Calculated properties

Formula & Space group & Theory & Remark & Result \\
\hline
inverse spinel magnesium orthostannate & Imma & PBE0 & - & computed smallest valence-to-conduction band gap at the same k-point 5.202 eV \\
Pd2InMg & Fm-3m & rev-vdW-DF2 & - & average DOS within approximately ±0.2 eV of the Fermi level 0.388 states/eV per atom; mean Fermi velocity ⟨v$_{F}$⟩ 9.436 10⁵ m/s \\
Ga$_{3}$Al$_{2}$N$_{4}$Sb & R3m & r2SCAN & without LO-TO splitting & highest phonon wavenumber at q = 0 (without LO–TO splitting) 791 1/cm \\
LiLaAg$_{2}$P$_{2}$ & P$\bar{3}$m1 & Hartree-Fock & - & computed energy band gap 5.19 eV \\